First-principles data

Compound  System  Theory  Remark  Result
Ga on Hf's site near the interface of amorphous HfO2 on amorphous InGa3Zn2O8  0.5 Å into the amorphous HfO2 from interface 1, at a site bonded to 6 O  HSE06 hybrid DFT  one site in one model; not converged with the cell's size; this method missed its lab check  defect level (0/-1) above E_V of a-InGa3Zn2O8 1.22 eV; energy from the 0/-1 transition level up to the amorphous InGa3Zn2O8 CBM 1.64 eV; defect level (0/-1) above E_V of a-HfO2 0.66 eV; energy from the 0/-1 transition level up to the amorphous HfO2 CBM 4.89 eV
near-interface Ga_Al in an a-Al2O3/a-InGa3Zn2O8 stack  d = 0.3 Å from interface 2 into a-Al2O3, local coordination 4 × O  TASK  one site in one model; one charge is only metastable; the glass itself may hold the carrier; the same calculation in HSE06 missed its lab check  defect level (+1/0) above E_V of a-InGa3Zn2O8 -0.14 eV